compound  symmetry  theory  result
AlGe3La2Ni4  P-4m2, no. 115  r2SCAN  Vzz at the La nucleus 5.44 ×10²¹ V/m²; asymmetry parameter η of the La EFG tensor 0.58; absolute value of the nuclear quadrupole coupling constant of lanthanum 27.1 MHz; highest-frequency La NQR line 5.60 MHz; Vzz at the Al nucleus -1.90 ×10²¹ V/m²; asymmetry parameter η of the Al EFG tensor 0.00
RbCe2AgSe4  Cmcm  r2SCAN+rVV10  Vzz at the Rb nucleus 1.00 ×10²¹ V/m²; asymmetry parameter η of the Rb EFG tensor 0.11; absolute value of the nuclear quadrupole coupling constant of rubidium 3.23 MHz; highest-frequency Rb NQR line 1.62 MHz; Vzz at the Ag nucleus -3.52 ×10²¹ V/m²; asymmetry parameter η of the Ag EFG tensor 0.72
O10TeV2Zn3  P21/c, no. 14  r2SCAN  Vzz at the Te nucleus -49.8 ×10²¹ V/m²; asymmetry parameter η of the Te EFG tensor 0.31
Rb2LiUTe4  P2/m  r2SCAN+rVV10  Vzz at the Li nucleus 0.014 ×10²¹ V/m²; asymmetry parameter η of the Li EFG tensor 0.27; absolute value of the nuclear quadrupole coupling constant of lithium 0.013 MHz; highest-frequency Li NQR line 0.007 MHz